Within HSE06@PBE, Zn<sub>4</sub>Te<sub>2</sub>SSe [#38] (under 4 GPa pressure) is found to have a calculated min. direct gap of 1.897 eV. elemental silicon [#12] was studied in DFT-PBEsol, where its calculated min. direct gap equals 0.417 eV. Measurements on Si (phase not stated) find a smallest direct gap of 3.45 eV (5 K, at Γ point). Within DFT-PBE, cubic spinel cadmium indium oxide (+1.5% uniaxial strain parallel to [110]) is found to have a calculated min. direct gap of 0.920 eV. Within HSE06@PBE, Ba2OI2 [Cmmm] (-1% uniaxial strain along [010]) is found to have a calculated min. direct gap of 3.612 eV.